Simulation summary

Compound; Space group; System; Theory; Remark; Result
In2AsBi; P-4m2, no. 115; -; PET-MAD-S 1.6 (machine-learned potential); without LO-TO splitting; highest-frequency Γ mode without LO–TO splitting 144 1/cm
InGaAlAs3; Cm, no. 8; -; GFN1-xTB (tight binding); -; incompressibility 60 GPa
cesium manganese chloride; R-3m, no. 166; +1.5% uniaxial strain along [1-100]; PET-OMat-S (machine-learned potential); not the ground state; "strain energy 0.510 meV/atom; uniaxial stress σ (positive in tension) 0.365 GPa"
In4TeSeS2; Pm, no. 6; -0.75% biaxial strain in the (001) plane; PBEsol; -; calculated energy gap 0.34 eV
YAl2N3; P3m1; -; CHGNet 0.3.0+D3(BJ) (machine-learned potential); -; min. optical phonon freq. at Γ (imag. as negative) 69.92 1/cm
VWC2; Pmm2, no. 25; -1.5% biaxial strain in the (001) plane; PBEsol; -; average volume per atom 9.5 Å³/atom
B2 RhAl; Pm-3m; -; r²SCAN+rVV10; -; average volume per atom 13.2 Å³/atom
diniobium nitride; P-3m1, no. 164; -; LDA; without LO-TO splitting; highest-frequency Γ mode without LO–TO splitting 560 1/cm
Ge2SnTiO6; P4/mmm, no. 123; -; vdW-DF-cx; -; me* 0.28 m_0
IrCo2; Immm, no. 71; +4.5% biaxial strain in the (010) plane, other dimensions held; PBE; -; "DOS within ~0.4 eV of EF 1.596 states/eV per atom; highest spin magnetic moment among all atomic sites 1.555 μ_B; strain energy 71.48 meV/atom; average in-plane stress (σxx + σyy)/2 (tensile > 0) 18.85 GPa"
strontium titanate; R3m, no. 160; +2.25% biaxial strain in the (11-20) plane, other dimensions held; rev-vdW-DF2; -; average in-plane stress (σxx + σyy)/2 (tensile > 0) 6.703 GPa
Pb4SeTe3; C2/m; -; HSE06@PBE; -; calculated direct band gap 1.008 eV
MgZnAl4O8; F-43m, no. 216; -; PBEsol; -; "theoretical density 4.065 g cm⁻³; ⟨dNN⟩ 1.923 angstrom; a-axis lattice constant 8.103 angstrom; mean distance d_avg of the 6 nearest atoms from the Al site 1.921 angstrom"
BaZrPI; R3m, no. 160; -2.4% biaxial strain in the (10-10) plane; AM05; doubtful; DOS within ~0.2 eV of EF 0.328 states/eV per atom
LaYAlGaO6; R3, no. 146; -3% biaxial strain in the (0001) plane; PBE0@PBE; -; calculated direct band gap 7.692 eV
Na4Au2SbAs; Amm2, no. 38; +1.5% biaxial strain in the (100) plane; GLLB-SC; -; calculated energy gap 1.39 eV